[r²SCAN+rVV10] C54-titanium disilicide: change in equilibrium volume relative to rev-vdW-DF2 = -1.7 %
[r²SCAN+rVV10+SOC] P substituting for Se in free-standing monolayer 1T-SnSe2 (remark: the same atoms are lower as another defect; such values missed their lab check): charge-state transition level (+/2+) referenced to the VBM = -0.46 eV, charge-state transition level (+/2+) under the CBM = 1.54 eV, (+2/+1) transition level referenced to vacuum = -6.76 eV, charge-state transition level (−/+) referenced to the VBM = 0.56 eV, charge-state transition level (−/+) under the CBM = 0.51 eV, (+1/-1) transition level referenced to vacuum = -5.73 eV